DFT results

When Al_In with added H near the a-HfO$_2$/a-In$_2$O$_3$ interface (within non-crystalline In$_2$O$_3$, 6.7 Å from interface no. 1) is calculated with HSE06 (remark: one site in one model; shallow levels aren't counted), the most stable charge state over the full E$_F$ range of the a-In$_2$O$_3$ bandgap is 1 e.